Mg4Ag3Al [P4/mmm] by MS1 → calculated band gap 0.00 eV
barium metastannate [#148], neutral O vacancy, 40-atom host supercell, chemical potentials taken from the elemental phases by DFT (r2SCAN) → formation energy 4.24 eV
W2Mo9 [C2/m], (100) surface, 9.6 Å film by SOGGA → density of states within about 0.2 eV of the Fermi level 0.843 states/eV per atom
ZrNbTe4 [#12], neutral Zr antisite on the Nb site, supercell size: 36 atoms by SG4 → density of states within about 0.4 eV of the Fermi level 0.544 states/eV per atom